{"formula": "La₂MgMnO₆(112̄0)", "sg": "R3̄", "case": "11.0 Å film", "xc": "PBEsol", "remark": "doubtful: the result may have an error that comes from the set-up or the analysis", "maximum local spin moment [Bohr magnetons]": 2.444}
{"formula": "VWCr2", "sg": "P4/mmm", "case": "Mo substituting for W, 1 in 8", "xc": "LDA", "density of states within about 0.4 eV of the Fermi energy [states/eV per atom]": 0.634}
{"formula": "GaPtSc", "sg": "P6̄2m", "xc": "HSE06", "stiffness matrix element C33 [GPa]": 149.5, "stiffness matrix element C44 [GPa]": 58.25, "isotropic Poisson ratio (VRH)": 0.327}
{"formula": "AuCsSe₃U(110)", "sg": "Cmcm", "case": "8.0 Å film", "xc": "PBEsol", "WF [eV]": 3.89}
{"formula": "Cu₅Ge₂Mn", "sg": "Amm2", "xc": "r²SCAN", "remark": "not the ground state", "density of states within about 0.4 eV of the Fermi energy [states/eV per atom]": 0.309, "near-E_F spin polarization [%]": -12.70, "maximum local spin moment [Bohr magnetons]": 3.838, "excess enthalpy over a mechanical mixture of P63/mmc Mn₃Ge and P63/mmc Cu₃Ge [meV/atom]": -2.769}
{"formula": "Ga₅Ge(010)", "sg": "Cmmm", "case": "11.9 Å film", "xc": "LDA", "remark": "doubtful", "density of states within about 0.2 eV of the Fermi energy [states/eV per atom]": 0.404}
{"formula": "AgNi₂Zr₂", "sg": "P4/mbm", "xc": "LDA", "remark": "doubtful: it includes the strain energy of another functional's geometry", "enthalpy of formation [eV/atom]": -0.40}
{"formula": "CoGa₅Ir₆", "sg": "Immm", "case": "neutral vacant gallium site (site 3 of 3), 24-atom cell", "xc": "r²SCAN", "density of states within about 0.4 eV of the Fermi energy [states/eV per atom]": 0.310, "near-E_F spin polarization [%]": -13.01, "net spin magnetic moment per cell [Bohr magnetons]": 5.842, "maximum local spin moment [Bohr magnetons]": 2.232}
{"formula": "triclinic CaGe₂O₅", "case": "barium-for-calcium substitution, 1 in 4", "xc": "SCAN+rVV10", "remark": "doubtful: it includes the strain energy of another functional's geometry", "energy of substitution [eV]": 1.14}
{"formula": "Al₂MgSe₄", "sg": "I4̄", "case": "neutral vacant aluminum site (site 1 of 2), 35-atom cell, from the pure elements", "xc": "MACE-MPA-0 (machine-learned potential)", "formation energy [eV]": 4.76}
{"formula": "Ge5Si4C", "sg": "Imm2", "xc": "GFN1-xTB (tight binding)", "density of states within about 0.4 eV of the Fermi energy [states/eV per atom]": 0.102}
{"formula": "AlCo₂Si₂", "sg": "P3̄m1", "case": "antimony-for-aluminum substitution, 1 in 6", "xc": "SCAN+rVV10", "remark": "doubtful: it includes the strain energy of another functional's geometry", "energy of substitution [eV]": 2.54}